Simulation summary

formula & symmetry & system & theory & electron affinity [eV] \\
\hline
Hg$_2$Zn$_2$SeTe$_3$ & P3m1, trigonal & (11$\bar{2}$0) surface, 4.4 Å film & HSEsol & 3.35 \\